Simulation summary

Compound	Space group	System	observed	Theory	Remark	Result
InSb₃SeTe₅	Pm	2D sheet, 1-layer-thick film	-	PBE+D3(BJ)	-	formation enthalpy -0.1 eV per atom
Hf3ZrO8	P-4m2	neutral Zr-on-Hf antisite (site 2 of 2), 48-atom cell	-	r2SCAN meta-GGA	-	calculated largest energy gap near the Fermi level 4.931 eV; calculated energy separation between the highest filled and lowest empty states 4.931 eV
alpha-cristobalite O₂Si	-	(001) surface plane, film 12.0 angstroms in thickness	O2Si (amorphous): mean surface energy = 0.27 J/m² (surface enthalpy)	PBE+D3	doubtful: it includes the strain energy of another functional's geometry	surface energy γ 2.1 J m⁻²
Al₂GaSb₃	Imm2	-	-	MACE-MPA-0 (machine-learned potential)	-	volume 30 A^3/atom
Br₄HgMg	-	2D sheet	-	HSE06@PBE	-	calculated bandgap 3.2 eV
C₄HfNbTa₂	I4/mmm	neutral vacancy on the Hf sublattice (V_Hf), 32-site supercell	-	DFT (PBEsol)	-	density of states within about 0.4 eV of the Fermi energy 0.270 states/eV per atom
C₆Ge₅Sn	Cm	-	-	SCAN	-	m_e* 0.32 m_0
PtSiZr	Pnma	(010) surface plane, film 7.8 angstroms in thickness	-	DFT (PBE)	-	workfunction 4.4 eV
CdH₄O₄Zn	P2/m	neutral vacancy on the O sublattice (V_O) (3-fold site), 30-atom supercell, elemental reference states	-	MACE-MPA-0+D3(BJ) (machine-learned potential)	-	ΔE_f 3.6 eV
Al₂InO₆Sc	R3	neutral vacancy on the In sublattice (V_In), 40-atom supercell, elemental reference states	-	DFT (PBEsol)	-	ΔE_f 8.1 eV
Hg₂S₂SeZn	P3m1	(112̄0) surface plane, film 10.4 angstroms in thickness	-	HSE06+D4	-	calculated bandgap 1.5 eV
FeB-type SiZr	-	(100) surface plane, film 13.9 angstroms in thickness	-	optB88-vdW	-	density of states within about 0.2 eV of the Fermi energy 0.560 states/eV per atom
AlN	Fm3̄m	(110) surface plane, film 10.0 angstroms in thickness	-	SevenNet-l3i5 (machine-learned potential)	-	surface energy γ 3.1 J m⁻²
Al₆TiW	C2/m	-	-	r2SCAN meta-GGA	-	density of states within about 0.4 eV of the Fermi energy 0.239 states/eV per atom
InTl	R3̄m	In-site Mg (Mg_In), substituted fraction x = 1/16	-	DFT (PBE)	-	substitution energy 0.0 eV
RhCo	P-6m2	-	-	r2SCAN+rVV10	-	density of states within about 0.2 eV of the Fermi energy 0.786 states/eV per atom; ⟨v_F⟩ 4.485 10⁵ m/s; spin polarisation of the electronic states near the Fermi level -51.11 %; highest spin moment of any atom 2.188 μ_B